Calculated properties

Task: estimate the ωB97M-V//r2SCAN+rVV10 result for WCl5 adsorbed on the clean, buckled-dimer Si(100)-p(2×2) surface (coverage 0.85 per nm², reacted: split into WCl3 (on Si) and 2 × Cl (on Si), 2 W-Cl bonds opened) (remark: the same calculation in r2SCAN+rVV10 missed its lab check; other products may be lower).
Answer: reactive chemisorption energy, gas-phase reference (negative = exothermic) -5.00 eV

Q: What does HSE06-D3//r2SCAN+rVV10 give for AlCl3 adsorbed on α-cristobalite SiO2(101) with 4.9 OCH3 per nm² (coverage 0.61 per nm², reacted: split into AlCl2 (on O) and CH3Cl (with CH3 from the surface, unbound), 1 Al-Cl bond opened) (remark: not checked against measurements; counts from the monomer, though the vapour can be largely dimers; other products may be lower)?
A: The reactive chemisorption energy, gas-phase reference (negative = exothermic) is -1.68 eV.

Q: What does rev-vdW-DF2 give for InCl3 adsorbed on the clean Co(0001) surface (coverage 1.19 per nm², reacted: split into In (on Co) and 3 × Cl (on Co), 3 In-Cl bonds opened) (remark: the same calculation in r2SCAN+rVV10 missed its lab check; counts from the monomer, though the vapour can be largely dimers; other products may be lower)?
A: The reactive chemisorption energy, gas-phase reference (negative = exothermic) is -4.11 eV.

Task: estimate the ωB97M-V//r2SCAN+rVV10 result for hydroxylated monoclinic HfO2(001) (7.6 bridging OH per nm²) with adsorbed AlCl3 (coverage 0.95 per nm², reacted: split into AlCl2 (on Hf and O) and Cl (on Hf), 1 Al-Cl bond opened) (remark: not checked against measurements; counts from the monomer, though the vapour can be largely dimers; other products may be lower).
Answer: reactive chemisorption energy, gas-phase reference (negative = exothermic) -3.43 eV

Task: estimate the rev-vdW-DF2//r2SCAN+rVV10 result for AlCl3 on fluorinated rutile GeO2(110) (5.6 terminal F and 5.6 bridging F per nm²) (coverage 0.93 per nm², reacted: split into AlFCl2 (with F from the surface, on F) and Cl (on Ge), 1 Al-Cl bond opened) (remark: not checked against measurements; depends on the slab's thickness; counts from the monomer, though the vapour can be largely dimers; other products may be lower).
Answer: reactive chemisorption energy, gas-phase reference (negative = exothermic) -0.92 eV

Q: What does r2SCAN+rVV10 give for SiH4/TiC(100), clean surface (coverage 0.82 per nm², reacted: split into SiH3 (on C and Ti) and H (on C), 1 Si-H bond opened) (remark: this method missed its lab check; other products may be lower)?
A: The reactive chemisorption energy, gas-phase reference (negative = exothermic) is -2.08 eV.

Q: What does RPBE-D3//r2SCAN+rVV10 give for bare Ge(111)-(2×2) with adatoms and rest atoms, with adsorbed SiCl4 (coverage 0.60 per nm², reacted: split into SiCl3 (on Ge) and Cl (on Ge), 1 Si-Cl bond opened) (remark: the same calculation in r2SCAN+rVV10 missed its lab check; other products may be lower)?
A: The reactive chemisorption energy, gas-phase reference (negative = exothermic) is -1.31 eV.

Task: estimate the HSE06-D3//r2SCAN+rVV10 result for AlN(10-10) with one NH2 on each top Al and one H on each top N, with adsorbed HF (coverage 1.08 per nm², reacted: split into F (unbound) and H (on N), 1 F-H bond opened) (remark: not checked against measurements).
Answer: reactive chemisorption energy, gas-phase reference (negative = exothermic) -1.02 eV